Task: estimate the RPBE//rev-vdW-DF2 result for the reaction Ru(dmbd)(CO)3* + O* → Ru(dmbd)(CO)2* + CO2* on Ru(0001) precovered with 7.5 O per nm² (1.59 nm² cell, dmbd: 2,3-dimethylbutadiene) (remark: the barrier may be too high, as the path starts above the reactants' lowest state; only an estimate, as no saddle converged; the clean surface's cell may differ in width; the clean surface's value is doubtful).
Answer: energy of the transition state less that on the clean surface, both relative to the gas 3.19 eV